{"compound": "amorphous HfO₂ with 6.7 F atoms/nm²", "system": "surface Hf atom (bonded to 3 O and 4 F, and to N of the adsorbate; 2.6 Å below the adsorbate-free surface's top heavy atom) beside intact adsorbed SiMe3(NHSiMe3), surface coverage 0.84 nm⁻²", "method": "r²SCAN+rVV10", "remark": "one small patch, and a learned potential made the glass; the surface is metastable, as it has a lower form", "minimum bond distance r_min(Hf–O) [Å]": 2.02, "largest bonded Hf–O distance [Å]": 2.06, "minimum bond distance r_min(Hf–F) [Å]": 2.21, "largest bonded Hf–F distance [Å]": 2.53, "d(Hf–N_ads) [Å]": 2.42}